γ-Si₃N₄ (Fd3̄m, no. 227)
functional: hybrid DFT (HSE06)
least vertical distance from the electrons' band to the next, near its edge, in HSE06, up to 5 eV: 0.01 eV

Ag2CdO4 (I41/amd)
functional: hybrid DFT (HSE06)
least vertical distance from the electrons' band to the next, near its edge, in HSE06, up to 5 eV: 0.00 eV

HfSnO₄ (Cmmm, no. 65)
functional: hybrid DFT (HSE06)
least vertical distance from the electrons' band to the next, near its edge, in HSE06, up to 5 eV: 2.06 eV

AcAlO3 (Pm-3m)
functional: hybrid DFT (HSE06)
least vertical distance from the electrons' band to the next, near its edge, in HSE06, up to 5 eV: 0.00 eV

BaMg₃GeN₄ (P1̄, no. 2), carriers: electrons
functional: hybrid DFT (HSE06)
least vertical distance from the electrons' band to the next, near its edge, in HSE06, up to 5 eV: 0.16 eV

Ti2SnO6 (P-31m)
functional: hybrid DFT (HSE06)
least vertical distance from the electrons' band to the next, near its edge, in HSE06, up to 5 eV: 1.11 eV

SrTeO3 (P21/c)
functional: hybrid DFT (HSE06)
least vertical distance from the electrons' band to the next, near its edge, in HSE06, up to 5 eV: 0.10 eV

MgZrO₃ (R3̄, no. 148)
functional: hybrid DFT (HSE06)
least vertical distance from the electrons' band to the next, near its edge, in HSE06, up to 5 eV: 0.22 eV

luzonite-type In₀.₂₅Ga₀.₇₅N
functional: hybrid DFT (HSE06)
least vertical distance from the electrons' band to the next, near its edge, in HSE06, up to 5 eV: 2.13 eV

Ti₃SnO₈ (P2, no. 3)
functional: hybrid DFT (HSE06)
least vertical distance from the electrons' band to the next, near its edge, in HSE06, up to 5 eV: 0.40 eV

In₂Ga₄O₉ (P3̄c1, no. 165)
functional: hybrid DFT (HSE06)
least vertical distance from the electrons' band to the next, near its edge, in HSE06, up to 5 eV: 1.43 eV

SrZrO3 (Cmcm)
functional: hybrid DFT (HSE06)
least vertical distance from the electrons' band to the next, near its edge, in HSE06, up to 5 eV: 0.12 eV

Ba₃WO₆ (Fm3̄m, no. 225)
functional: hybrid DFT (HSE06)
least vertical distance from the electrons' band to the next, near its edge, in HSE06, up to 5 eV: 1.15 eV

Zn5In2Te8 (I-4m2), carriers: electrons
functional: hybrid DFT (HSE06)
least vertical distance from the electrons' band to the next, near its edge, in HSE06, up to 5 eV: 0.02 eV

tetragonal Zn₂TiO₄
functional: hybrid DFT (HSE06)
least vertical distance from the electrons' band to the next, near its edge, in HSE06, up to 5 eV: 0.30 eV

ordered Ca₄Hg₀.₅Zn₀.₅Fe₃Si₈O₂₄ (C2, no. 5), carriers: electrons
functional: hybrid DFT (HSE06)
remark: without spin-orbit coupling
least vertical distance from the electrons' band to the next, near its edge, in HSE06, up to 5 eV: 0.89 eV